Simulation summary

compound & space group & theory & largest atomic magnetic moment [Bohr magnetons] & saturation magnetization [T] & ferromagnetic stabilization energy relative to the lowest competing magnetic order [meV per magnetic atom] \\
\hline
NaMnFeF7 & Imma & r2SCAN+U & 4.08 & 0.08 & -53 \\